We ran HSE06 on N_O defect near the interface between amorphous Al2O3 and the amorphous InGaZnO4 beneath it (0.4 Å deep in the a-Al2O3 layer measured from interface 2, bonded to 2 Al and 2 In) (remark: one site in one model; this method missed its lab check) and found that its 14N isotropic hyperfine interaction at the main spin-bearing atom, charge state +3 is 18.7 MHz.
We ran HSE06 on an N dangling bond (backed by two Si) near the interface of Si3N4 on GaN(1-100) (1.5 Å from interface 1 on the amorphous Si3N4 side) (remark: one site in one model; this method missed its lab check) and found that its 14N isotropic hyperfine interaction at the main spin-bearing atom, charge state 0 is 23.2 MHz.